Calculated properties

[r2SCAN with spin–orbit coupling] In₂ZrBr₆ (P4/mnc), hole transport: Seebeck coefficient at 600 K (doping 1e+18 per cm³) = 680 μV/K, Seebeck coefficient at 600 K (doping 1e+19 per cm³) = 481 μV/K, Seebeck coefficient at 600 K (doping 1e+20 per cm³) = 285 μV/K, Seebeck coefficient at 600 K (doping 1e+21 per cm³) = 104 μV/K